Simulation summary

With HSE06 hybrid DFT, we obtain for interstitial H near the interface of SiO2 on the polar faces of Al0.25Ga0.75N (1.0 Å into the amorphous SiO2 from interface 1, the metal face, (0001), of Al0.25Ga0.75N against SiO2, bonded to 1 O at charge +1, bonded to 1 Ga at charge -1) (remark: one site in one model; a metastable level; the H stays a proton, with its electrons on the stack's own atoms; this method missed its lab check) a trap energy E_T − E_V for the 0/-1 transition, with respect to the a-SiO₂ valence band of 3.10 eV and an E_c − E(0/-1), amorphous SiO₂ of 4.38 eV. Calculations on a Ge vacancy near the interface of SiO2 on Si0.5Ge0.5(001) strained to Si (6.4 Å into the Si0.5Ge0.5 from interface 1, at a site bonded to 2 Ge + 2 Si) with HSE06 hybrid DFT (remark: one site in one model; one charge is only metastable; a nearby site is lower; a lower state of another sort isn't counted; this method missed its lab check) yield a trap energy E_T − E_V for the -2/-3 transition, with respect to the a-SiO₂ valence band of 4.94 eV and an E_c − E(-2/-3), amorphous SiO₂ of 2.53 eV.